Ti3AlB4 (No. 187) / r²SCAN / average volume per atom: 10.7 A^3/atom
magnesium oxide (MgO) (No. 225) / r²SCAN / electronic contribution to the dielectric constant: 3.00 / frequency of the lowest-lying optical mode: 399 cm-1 / highest optical phonon frequency for q → 0 including the nonanalytic term: 719 cm-1 / polar coupling factor 1/ε(∞) − 1/ε(0): 0.231; vs expt.: electronic permittivity = 3.01 (295 K, from oscillator fit to reflectance, infrared reflectance)